At the r2SCAN meta-GGA level, a Ga atom (bonded to 4 O at 1.80 to 1.92 Å) in low-density a-InGaZnO4 (ρ = 4.75 g/cm³) (defect-free, melt-quenched sample 7) (remark: such values missed their lab check; a learned potential made the glass) shows a ⁷¹Ga QCC (C_Q) of 17.1 MHz and a quadrupolar asymmetry of 0.89.